Simulation summary

[DFT (r2SCAN)] Cu (Fm-3m), periodically ordered alloy containing 1 Sc_Cu per 16 Cu lattice sites, Cu15Sc (neutral, Im-3m), loaded in tension along [110] with the transverse and shear stresses relaxed: d(Cu–Cu) (most elongated Cu–Cu bond, tensile strain ε = 0%) = 2.513 Å, d(Cu–Cu) (most elongated Cu–Cu bond, tensile strain ε = 1%) = 2.543 Å, d(Cu–Cu) (most elongated Cu–Cu bond, tensile strain ε = 2.5%) = 2.591 Å, d(Cu–Cu) (most elongated Cu–Cu bond, tensile strain ε = 3.8%) = 2.631 Å, d(Cu–Cu) (most elongated Cu–Cu bond, tensile strain ε = 4.4%) = 2.652 Å, d(Cu–Cu) (most elongated Cu–Cu bond, tensile strain ε = 5%) = 2.673 Å